{"formula": "trigonal lithium hexafluoroplumbate (Li₂PbF₆)", "sg": "#162", "xc": "HSEsol", "net magnetic moment μ [Bohr magnetons per atom]": 0.00}
{"formula": "orthorhombic phosphorus tribromide (PBr₃)", "sg": "#62", "xc": "r2SCAN+D4", "volume [Å3/atom]": 32.9}
{"formula": "tetragonal NaLiSi", "sg": "#129", "xc": "GGA-PBE", "E_form [eV/atom]": 0.04}
{"formula": "monoclinic KNa₅Nb₂O₈", "sg": "#6", "xc": "r²SCAN", "volume [Å3/atom]": 16.5}